| Formula | Symmetry | Case | Functional | Remark | Thermopower at 900 K for a doping level of 1e+18 cm⁻³ [μV/K] | Thermopower at 900 K for a doping level of 1e+19 cm⁻³ [μV/K] | Thermopower at 900 K for a doping level of 1e+20 cm⁻³ [μV/K] | Thermopower at 900 K for a doping level of 1e+21 cm⁻³ [μV/K] |
|---|---|---|---|---|---|---|---|---|
| NiRhP (nickel rhodium phosphide) | P4/nmm | holes | r2SCAN + spin-orbit coupling | The undoped crystal's own electrons and holes change the coefficient by 10 μV/K or more up to 10²¹ per cm³ at 300 K, up to 10²¹ at 600 K and up to 10²¹ at 900 K, and the second set's often at heavier doping and lower temperature too. Those values, of which some even have their sign reversed, hang on the overlap, and on giving electrons and holes the same relaxation time. r2SCAN can close a real gap | -16 | -15 | -15 | -13 |